N on As's site next to Se on As's site in zinc-blende GaAs (space group F-43m) (charge 0, spin 1/2, about Cs symmetry, nucleus: Ga with 1 N at 2.06 Å and 3 As at 2.50 to 2.52 Å, 3.36 Å from the atom with the most spin, mean of 2 alike) was studied in PBEsol on HSE06 geometries (remark: this charge is never the stable one; the cell is far too small for this state), where its spin density integrated over the atom's Voronoi cell equals 0.040 electrons. Mo(CO)₆ on Si(111) terminated by one Cl atom per surface Si atom (not dissociated, surface concentration 0.87E14 cm-2) was studied in HSE06-D3//r2SCAN+rVV10 (remark: not checked against measurements), where its adsorption energy E<sub>ads</sub> (negative = exothermic) equals -0.38 eV. monoclinic (P21/c) Hf0.5Zr0.5O2 with Sc on 9.38% of the cation sites and V on 9.38% of the cation sites (stress-free, one quasi-random Hf13Zr13Sc3V3O64 cell) was studied in HSE06 on r2SCAN+rVV10 geometries (remark: not checked against measurements), where its shift of the highest occupied level from its position in the polar Pca2_1 phase, using anion alignment equals 0.05 eV and its CBM relative to the polar Pca21 phase's CBM, anion-aligned equals 0.32 eV. The recoil ejection of HfCl3 from the surface of amorphous HfO2 with 6.7 OH per nm², then modified (added HCl: 5.0 per nm²) (kick along the outward normal to the group HfCl3 as a whole with ligands that it shared with its neighbours, which has 4 Hf-O and 1 Cl-Hf bonds to the surface and whose Hf lies 1.85 Å below the highest atom, 1.19 nm² cell at 0 K) was studied in HSE06 on r2SCAN geometries (remark: not checked against measurements; a learned potential made the glass), where its energy cost of removing a neutral HfCl<sub>3</sub> group with both fragment and surface held rigid equals 13.72 eV. The removal of one surface atom as AlF3(g) on rearranged form of fluorinated α-Al2O3(1-102), with terminal F and bridging F, after replacing 4.9 O per nm² by 2 F each (1.22 nm² cell) was studied in HSE06//r2SCAN+rVV10 (remark: not checked against measurements; a rebuilt layer, which a real surface needn't reach; an upper bound), where its lowest removal energy found among the sites, with any ligands supplied by the surface equals 2.87 eV. Within DD-r2SCAN, Cd<sub>Ga</sub>–V<sub>Ga</sub> in GaN (net spin 1 μB at charge +1 and 0 μB at charge 0) (remark: the same atoms are lower as another defect) is found to have a mass-weighted lattice relaxation ΔQ between the +1 and 0 charge states of 1.91 amu^½ Å and a maximum atomic displacement between charge states +1 and 0 of 0.13 Å. An O atom (bonded to 3 In and 1 Zn; 3.91 Å from the defect) at interstitial H (charge +1; as a hydroxyl; nearest metals Zn at 2.2 Å, In at 2.6 Å, In at 2.7 Å, In at 2.7 Å and In at 2.9 Å) in amorphous In-Zn mixed oxide with a molar In-to-Zn ratio of 1:1 was studied in DFT (r2SCAN) (remark: not checked against measurements; a learned potential made the glass; without the cell's charged background, about 0.2 eV higher per unit of positive charge; with the core hole its sign may differ), where its initial-state O 1s binding energy relative to the average for oxygen in the defect-free film equals 0.02 eV and its defect-induced initial-state shift in the O 1s binding energy of the same atom equals 0.04 eV. Within DFT (r2SCAN), a Zn atom (bonded to 4 O; 3.29 Å from the defect) at interstitial H (charge +1; as a hydroxyl; nearest metals Zn at 2.4 Å, Zn at 2.4 Å, Zn at 2.5 Å, Zn at 2.5 Å and Zn at 2.7 Å) in amorphous Ga-Zn mixed oxide with a molar Ga-to-Zn ratio of 1:5 (remark: not checked against measurements; a learned potential made the glass; without the cell's charged background, about 0.2 eV higher per unit of positive charge; with the core hole its sign may differ) is found to have an initial-state Zn 1s binding energy relative to the average for zinc in the defect-free film of -0.02 eV and a defect-induced initial-state shift in the Zn 1s binding energy of the same atom of 0.13 eV. Within r2SCAN with HSE06 band edges, the Re<sub>Ti</sub> defect in rutile TiO<sub>2</sub> (remark: spin-orbit coupling matters here, and is left out; a charge may not be stable; less sure for a partly filled d or f shell; the host's gap is unsure) is found to have a (0/1-) level relative to the valence band maximum of 2.90 eV and a (0/1-) level's depth below the conduction band minimum of 0.47 eV. An ordered monolayer of the phosphonic acid C18H39O3P (R-PO(OH)2 → RPO3H* + ½ H2, R = octadecyl) on bare Ir(111) (4.49 molecules per nm², 2 per cell) was studied in BEEF-vdW on rev-vdW-DF2 geometries (remark: not checked against measurements; a thicker slab probably binds a little more strongly; a proton has passed between the heads, so the equation gives their average form), where its reaction energy per molecule relative to the uncoated surface and gas-phase molecules (negative = favorable) equals -1.89 eV. Within RPBE//r2SCAN+rVV10, the reaction N-Ti(NH2)2(NMe2)* + NH3 → N-Ti(NH2)3* + HNMe2 (co-reactant's ligand exchange; following N-H* + Ti(NMe2)4 → N-Ti(NMe2)3* + HNMe2 and then N-Ti(NMe2)3* + NH3 → N-Ti(NH2)(NMe2)2* + HNMe2 and then N-Ti(NH2)(NMe2)2* + NH3 → N-Ti(NH2)2(NMe2)* + HNMe2; the grafted Ti is bonded to one NH of the surface) on NH<sub>2</sub>/NH-terminated β-Si<sub>3</sub>N<sub>4</sub>(0001) (6.0 and 6.0 nm⁻², respectively) (1.50 nm² cell) (remark: not checked against measurements) is found to have a reactant E<sub>ad</sub> (negative for exothermic adsorption) of 0.10 eV, an E(separated products) − E(separated reactants) of -0.04 eV, a reaction energy ΔE<sub>r</sub> before product desorption, referenced to the separated reactants of 1.01 eV and a desorption energy E<sub>des</sub> of the gaseous product of -1.05 eV. the first-order saddle point on the gas-phase ligand-exchange pathway from MoF<sub>6</sub> + In(CH<sub>3</sub>)<sub>3</sub> to Mo(CH<sub>3</sub>)F<sub>5</sub> + In(CH<sub>3</sub>)<sub>2</sub>F (singlet path) was studied in ωB97X-V, where its length of the breaking Mo–F bond equals 1.91 Å, its MBO of the breaking Mo–F bond equals 0.70, its length of the breaking In–C bond equals 2.26 Å, its MBO of the breaking In–C bond equals 0.67, its length of the developing molybdenum–carbon bond equals 2.94 Å and its Mayer bond order of the incipient Mo···C bond equals 0.42.